First-principles data

According to BLYP, neutral interstitial Al in ordered AlP₀.₇₅Sb₀.₂₅ (Cm, monoclinic) (relative to the pure elements, supercell of 32 atoms) (remark: doubtful: it includes the strain energy of another functional's geometry) has a formation energy E_f of 3.7 eV.

When MgO (Fm-3m) is measured, the ionisation energy is 6.7 eV (MIES). According to DFT-PBEsol, the (110) facet of B3 magnesia (film 8.2 angstroms in thickness) has an ionization energy of 5.5 eV.

According to DFT (r2SCAN), the (112̄0) facet of Ti₄C₃N (R3̄m, rhombohedral) (film 4.6 angstroms in thickness) has a workfunction of 3.9 eV.

According to DFT (LDA), a sheet of AlBCO (P3m1) (2 layers) (remark: doubtful) has an ionization energy of 4.0 eV.